Simulation summary

With DFT-PBE, we obtain for Fe₃PtNi₂ (space group C2/m, no. 12) a shortest Fe–X distance (X in the first shell) of 2.508 Å and a maximum first-shell bond length around iron of 2.681 Å.
Calculations on MnFeCo₂ (space group P2/m, no. 10) with DFT-PBEsol yield a shortest Fe–X distance (X in the first shell) of 2.405 Å and a maximum first-shell bond length around iron of 2.430 Å.
Calculations on Fe3Ni3C2 (space group C2) with DFT-PBEsol yield a shortest Fe–X distance (X in the first shell) of 1.876 Å and a maximum first-shell bond length around iron of 1.885 Å.
Calculations on Rb₄AgFeF₈ (space group C2/m, no. 12) (-1% uniaxial strain along [010]) with DFT-PBEsol (remark: not the ground state; doubtful) yield a shortest Fe–X distance (X in the first shell) of 1.912 Å.
With DFT-PBEsol, we obtain for Cr₃Fe₃GaBi (space group Pm, no. 6) a shortest Fe–X distance (X in the first shell) of 2.342 Å and a maximum first-shell bond length around iron of 3.027 Å.
Calculations on MnFe3B4 (space group Pm) with DFT-PBEsol yield a shortest Fe–X distance (X in the first shell) of 2.121 Å and a maximum first-shell bond length around iron of 2.162 Å.
Calculations on FePdAs₂Se₂ (space group P2₁, no. 4) with DFT-PBEsol yield a shortest Fe–X distance (X in the first shell) of 2.302 Å and a maximum first-shell bond length around iron of 2.390 Å.
With DFT (LDA), we obtain for FeCoNi₂ (space group Cm, no. 8) a shortest Fe–X distance (X in the first shell) of 2.415 Å and a maximum first-shell bond length around iron of 2.453 Å.
Calculations on Fe₅Co₃ (space group C2/m, no. 12) with DFT-PBEsol yield a shortest Fe–X distance (X in the first shell) of 2.412 Å and a maximum first-shell bond length around iron of 2.428 Å.
With DFT-PBEsol, we obtain for a 2D sheet of ordered FeS₀.₅Se₀.₅ (+1.5% uniaxial strain along a shortest lattice vector) (remark: doubtful) a shortest Fe–X distance (X in the first shell) of 2.131 Å.